Computed values

Calculations on MgZn4Ga5 (space group C2/m) with r²SCAN yield a ρλ product along the least favorable axis of 21.0 ×10⁻¹⁶ Ω m².

With r²SCAN, we obtain for CuIrLa2 (space group P21/m, #11) a ρλ product along the least favorable axis of 20.2 ×10⁻¹⁶ Ω m².

With r²SCAN, we obtain for CuMg3Pd2Y3 (space group P-62m, #189) a ρλ product along the least favorable axis of 25.0 ×10⁻¹⁶ Ω m².

With r²SCAN, we obtain for AlPdPtY (space group P63mc, #186) a ρλ product along the least favorable axis of 15.7 ×10⁻¹⁶ Ω m².

With r²SCAN, we obtain for AlC2PV4 (space group P-6m2, #187) a ρλ product along the least favorable axis of 57.1 ×10⁻¹⁶ Ω m².

Calculations on PdAuBi (space group I4mm) with r²SCAN yield a ρλ product along the least favorable axis of 12.3 ×10⁻¹⁶ Ω m².

Calculations on As2CoMn (space group Pmc21, #26) with r²SCAN yield a ρλ product along the least favorable axis of 45.2 ×10⁻¹⁶ Ω m².

With r²SCAN, we obtain for AgAl3Ga2 (space group C2/m, #12) a ρλ product along the least favorable axis of 8.93 ×10⁻¹⁶ Ω m².

Calculations on SrCu2GaSi (space group Imm2) with r²SCAN yield a ρλ product along the least favorable axis of 15.0 ×10⁻¹⁶ Ω m².

Calculations on Ba3Ce2N6U (space group C2/m, #12) with r²SCAN yield a ρλ product along the least favorable axis of 68.4 ×10⁻¹⁶ Ω m² and a degree of transport spin polarisation of -9 %.

With r²SCAN, we obtain for AuBa3Zn3 (space group C2/m, #12) a ρλ product along the least favorable axis of 49.6 ×10⁻¹⁶ Ω m².

Calculations on As3Ru2 (space group C2/m, #12) with r²SCAN yield a ρλ product along the least favorable axis of 43.6 ×10⁻¹⁶ Ω m².

With r²SCAN, we obtain for In3La2Si (space group Pmm2, #25) a ρλ product along the least favorable axis of 32.2 ×10⁻¹⁶ Ω m².

With r2SCAN+rVV10, we obtain for Sb2Se3TeY6 (space group C2/m, #12) a ρλ product along the least favorable axis of 34.2 ×10⁻¹⁶ Ω m².

Calculations on Ni6Si4Zr (space group P-6m2, #187) with r²SCAN yield a ρλ product along the least favorable axis of 19.4 ×10⁻¹⁶ Ω m².

Calculations on Ti5TaZn4 (space group P4/mmm) with r²SCAN yield a ρλ product along the least favorable axis of 81.0 ×10⁻¹⁶ Ω m².

With r²SCAN, we obtain for Y2Co12Si7 (space group P-6) a ρλ product along the least favorable axis of 49.7 ×10⁻¹⁶ Ω m² and a degree of transport spin polarisation of 15 %.

With r²SCAN, we obtain for Ba2Ge2Sr (space group C2/c, #15) a ρλ product along the least favorable axis of 969 ×10⁻¹⁶ Ω m².

With r²SCAN, we obtain for Ti8CN4 (space group P-4m2) a ρλ product along the least favorable axis of 18.8 ×10⁻¹⁶ Ω m².

Calculations on CaLaNi2 (space group Amm2, #38) with r²SCAN yield a ρλ product along the least favorable axis of 21.8 ×10⁻¹⁶ Ω m².

Calculations on As2LaRu (space group I4/mmm, #139) with r²SCAN yield a ρλ product along the least favorable axis of 97.6 ×10⁻¹⁶ Ω m².

With r2SCAN+rVV10, we obtain for BaCu2BiSb (space group P4/nmm) a ρλ product along the least favorable axis of 59.9 ×10⁻¹⁶ Ω m².

Calculations on Al3Pd2Ti (space group P4/mmm, #123) with r²SCAN yield a ρλ product along the least favorable axis of 16.4 ×10⁻¹⁶ Ω m².

Calculations on Ta3V2W4 (space group P-3m1, #164) with r²SCAN yield a ρλ product along the least favorable axis of 8.89 ×10⁻¹⁶ Ω m².